First-principles data

When TlPd5Se in P4/mmm, no. 123 (after r2SCAN structural relaxation) is calculated with r2SCAN + Boltzmann transport with a constant mean free path (remark: this method missed its lab check), the ordinary weak-field Hall coefficient at 295 K (negative if electron-like) (field along a) is -3.69 ×10⁻¹⁰ m³/C, the ordinary weak-field Hall coefficient at 295 K (negative if electron-like) (field along c) is -3.96 ×10⁻¹⁰ m³/C and the ordinary weak-field Hall coefficient at 295 K (negative if electron-like) (averaged over directions) is -3.78 ×10⁻¹⁰ m³/C.
When AlPtHf in P-62m, no. 189 (after r2SCAN structural relaxation) is calculated with r2SCAN + Boltzmann transport with a constant relaxation time (remark: this method missed its lab check on Hall coefficients for a constant mean free path; so anisotropic that a polycrystal's value can lie far from the mean), the ordinary weak-field Hall coefficient at 295 K (negative if electron-like) (field along a) is 6.13 ×10⁻¹⁰ m³/C, the ordinary weak-field Hall coefficient at 295 K (negative if electron-like) (field along c) is 11.5 ×10⁻¹⁰ m³/C and the ordinary weak-field Hall coefficient at 295 K (negative if electron-like) (averaged over directions) is 7.93 ×10⁻¹⁰ m³/C.